tetragonal potassium hexachloroniobate(IV) (K₂NbCl₆) [P4/mnc], substitutional I on the Cl site (I(Cl)) (1-fold site), substituted fraction x = 1/24 by r²SCAN -> average DOS within approximately ±0.4 eV of the Fermi level 0.807 states/eV per atom
tetragonal VMnNi₁₄ [P4/mmm], neutral vanadium-on-Ni antisite defect (site 5 of 5), supercell of 32 atoms by r²SCAN (remark: doubtful) -> average DOS within approximately ±0.4 eV of the Fermi level 1.013 states/eV per atom, degree of spin polarisation around EF -45.08 %, total spin moment ms of the cell 18.16 μB, maximum local spin moment 3.626 μB
orthorhombic LaAuS₂ [Pbcm] by r²SCAN -> unit-cell edge length a 6.343 Å, unit-cell parameter b 7.390 Å, c-axis lattice parameter 7.868 Å
monoclinic Ba₂GeP₂ [P2₁/c] by GW (G₀W₀@r²SCAN) -> calculated largest energy gap near the Fermi level 1.053 eV, calculated energy separation between the highest filled and lowest empty states 1.053 eV
cubic Sr₂ZrMnO₆ [Fm-3m] by HSE (remark: not the ground state) -> calculated largest energy gap near the Fermi level 3.356 eV, calculated energy separation between the highest filled and lowest empty states 3.356 eV, maximum local spin moment 2.705 μB
Mg3TaPd4 [P4/mmm] by r²SCAN -> unit-cell edge length a 2.952 Å, c-axis lattice parameter 14.43 Å, theoretical density 8.974 g/cc, mean nearest-neighbour distance 2.748 Å, minimum interatomic distance 2.730 Å
tetragonal Ti₂Ni₂Sn [P4₂/mnm], neutral Ti-site vacancy (V(Ti)) (7-fold site), supercell of 40 atoms by HSE -> average DOS within approximately ±0.4 eV of the Fermi level 0.418 states/eV per atom
TaMnGe [P-62m], Nb substituting for Ta, 1 in 9 by GGA-PBEsol (remark: doubtful) -> energy of substitution -0.75 eV
(11-20) trigonal BaYPt₂P₂ surface [P-3m1], 6.2 Å thick film by GGA-PBEsol -> γ_surf 1.25 J/m^2
monoclinic Ca₂YAgSe₄ [P2/m] by r²SCAN -> bulk elastic modulus 58 GPa
Fe3CoPt2Ni2 [Pmmm] by GAM -> average DOS within approximately ±0.4 eV of the Fermi level 0.791 states/eV per atom, degree of spin polarisation around EF -67.23 %, maximum local spin moment 3.085 μB
tetragonal SrRhGeSi₂ [I4mm], neutral Sr-site vacancy (V(Sr)), supercell of 25 atoms by GGA-PBEsol -> average DOS within approximately ±0.4 eV of the Fermi level 0.441 states/eV per atom
Sc4TaNb3O16 [C2] by r²SCAN -> avg. distance from Ta to its 6 NNs 2.013 Å, avg. distance from Nb to its 6 NNs 2.018 Å
(110) tetragonal Mg₃Y₂Sc surface [P4/mmm], 7.8 Å thick film by mTASK -> average DOS within approximately ±0.2 eV of the Fermi level 0.922 states/eV per atom
perovskite YGaO₃ [Pnma], substitutional Se on the O site (Se(O)) (4-fold site), substituted fraction x = 1/24 by HSE -> unit-cell edge length a 5.532 Å, unit-cell parameter b 7.769 Å, c-axis lattice parameter 5.326 Å, average distance from the impurity site to the 4 nearest atoms 2.478 Å, relative change in volume per atom 4.612 %
tetragonal Y₃Fe₄B₄C₃ [I4/mmm], substitutional F on the B site (F(B)) (site 1 of 2), dopant: F, 25% by mBEEF -> average DOS within approximately ±0.4 eV of the Fermi level 0.472 states/eV per atom, degree of spin polarisation around EF -38.39 %, total spin moment ms of the cell 9.49 μB, maximum local spin moment 2.747 μB
tetragonal LaCo₂BP [I4mm], substitutional Y on the La site (Y(La)), substituted fraction x = 1/5 by HISS -> average DOS within approximately ±0.4 eV of the Fermi level 0.306 states/eV per atom
triclinic Cd₆Hg₁₂Zn₃Te₁₉I₂ [P1], well-separated dopants by PET-MAD-S 1.6+D3(BJ) (machine-learned potential) (remark: doubtful: the cells may differ in a second way, such as a distortion that only some of them made, so their differences needn't come from the stated change) -> defect pairing energy (negative when pairing is favourable) -0.025 eV
monoclinic Ge₂BiSbTe₆ [Cm] by r²SCAN (remark: doubtful: it includes the strain energy of another functional's geometry) -> formation energy per atom -0.04 eV/atom
hexagonal LaPdNi₃B [P6/mmm], neutral La-site vacancy (V(La)) (6-fold site), 36-atom supercell, elemental reference states by PET-MAD-S 1.6 (machine-learned potential) -> E_form 3.02 eV
Mg4As3 [I-43d] by GGA-PBEsol -> average DOS within approximately ±0.4 eV of the Fermi level 0.496 states/eV per atom
(110) tetragonal ZrWO₄ surface [I4₁/amd], 3.5 Å thick film by MS0 (remark: doubtful: it includes the strain energy of another functional's geometry) -> γ_surf 0.77 J/m^2
In2Al2Ga2Te5Se [Cm] by LDA (remark: doubtful: it includes the strain energy of another functional's geometry) -> formation energy per atom -0.33 eV/atom
(11-20) trigonal TlSbTeO₆ surface [P312], 10.6 Å thick film by r²SCAN -> mean nearest-neighbour distance 1.992 Å, separation of the film's two opposite outermost atomic planes 10.61 Å, minimum interatomic distance 1.792 Å